First-principles data

1. monoclinic C8H12ClN3O3S (P21): HSE calculated electronic band gap 4.07 eV
2. orthorhombic Sc6Ir2In (Immm): r²SCAN unscreened Drude plasma energy 1.62 eV, lowest unscreened intraband plasma energy over electric-field directions 1.20 eV, lowest plasmon energy ħω_pl 12.35 eV, LSPR quality factor −ε′/ε″ (λ = 633 nm) 0.12, absorptance averaged over the solar spectrum in the opaque limit 45 %, daylight transmission at 10 nm thickness 28 %
3. rhombohedral La3BiSn4O14 (R-3m): r²SCAN electron mass m* in the basal (ab) plane 0.68 mₑ, electron mass parallel to the c-axis 0.42 mₑ
4. triclinic C25H27N3O4 (P1): r²SCAN+rVV10 atomic volume 9.2 Å3/atom
5. monoclinic Y6P2Te3Se (C2/m): r²SCAN+rVV10 P-site Vzz 0.28 ×10²¹ V/m², asymmetry parameter of the electric field gradient at P 0.98, Se-site Vzz -1.22 ×10²¹ V/m², asymmetry parameter of the electric field gradient at Se 0.88
6. orthorhombic Ca2MgIr2Al (Ibam): r²SCAN average net Bader charge per Ca atom 1.33 e, average net Bader charge per Mg atom 1.52 e, average net Bader charge per Ir atom -3.03 e, average net Bader charge per Al atom 1.88 e
7. Mg4IrCu (I422): r²SCAN real part of the dielectric function at 633 nm -6.1, absorptive part ε2 of the complex permittivity for 633 nm light 15
8. monoclinic RbTlSiTe2S (C2/m): r²SCAN+rVV10 electron density-of-states effective mass 1.6 mₑ, conduction band effective density of states Nc at 300 K 4.9e+19 cm^-3, CB1–CB2 separation 0.43 eV, effective mass of a hole (m*h) 0.69 mₑ, hole density-of-states effective mass 4.3 mₑ, Nv at 300 K 2.3e+20 cm^-3
9. tetragonal HfZr3Ag2 (P4mm): r²SCAN density of electronic states at εF 0.47 per eV per atom
10. tetragonal LiCoGa5 (P4/mmm): r²SCAN density of electronic states at εF 0.34 per eV per atom
11. Na5WO6 (C2/m): HSE max. abs. magnetic moment per O atom (within atomic spheres) 0.27 μB
12. Hf10NbAlSb4 (I422): r²SCAN average interband dielectric loss factor ε″ over the 800–2500 nm band 36
13. orthorhombic C5H3BrO2 (Pna21): r²SCAN+rVV10 average net Bader charge per C atom 0.40 e, average net Bader charge per H atom 0.13 e, average net Bader charge per O atom -1.19 e, average net Bader charge per Br atom -0.05 e
14. γ-TeO2: r²SCAN bulk modulus 28 GPa [measured: TeO2 (paratellurite, P41212): bulk modulus 44.4 GPa (powder, isothermal, diamond anvil cell XRD)]
15. orthorhombic TiCrB2 (Amm2): r²SCAN average Bader volume per Ti atom 8.4 Å^3, average Bader volume per Cr atom 10.2 Å^3, average Bader volume per B atom 9.2 Å^3
16. TiPd3Al (Cmcm): r²SCAN real part of the dielectric function at 633 nm 0.20, absorptive part ε2 of the complex permittivity for 633 nm light 20